formula; space group; case; theory; remark; result
trigonal MoTiC2; P-3m1; -; DFT-LDA; -; "D(E) averaged from about 0.2 eV below to about 0.2 eV above E_F 0.505 states/eV per atom; mean carrier speed at the Fermi energy 3.081 10⁵ m/s"
tetragonal InGa2As3; I-4m2; -; GGA-PBE; -; calculated electronic band gap 0.0 eV
tetragonal ordered In0.75Ga0.25N; P-4m2; -; GGA-PBEsol; -; bulk modulus K 145 GPa
rock salt magnesium sulfide; -; -; GW (G₀W₀@PBEsol); -; calculated minimum direct band gap 5.181 eV
tetragonal TaMo2; I4/mmm; -; EAM (force field); -; "Voigt–Reuss–Hill shear modulus 100.1 GPa; Young's modulus E in the Hill approximation 263.4 GPa; C11 360.5 GPa; C12 176.8 GPa; C13 174.3 GPa; C33 370.9 GPa"
tetragonal LiAlGe; P4/nmm; -; WC; doubtful; D(E) averaged from about 0.2 eV below to about 0.2 eV above E_F 0.159 states/eV per atom
tetragonal RhPtCuAl3; P4mm; -; GGA-PBEsol; -; "D(E) averaged from about 0.2 eV below to about 0.2 eV above E_F 0.356 states/eV per atom; direction-averaged ω_p 5.025 eV; Drude plasma frequency for light polarized in the basal plane 5.361 eV; free-carrier plasma energy in the c direction 4.274 eV; product of resistivity and electron mean free path, averaged over directions 12.37 10⁻¹⁶ Ω m²; ρλ perpendicular to the c-axis 10.96 10⁻¹⁶ Ω m²"
WGeC2; P3m1; on the lattice of WSiC2; DFT-LDA; -; "D(E) averaged from about 0.2 eV below to about 0.2 eV above E_F 0.218 states/eV per atom; mean carrier speed at the Fermi energy 5.443 10⁵ m/s"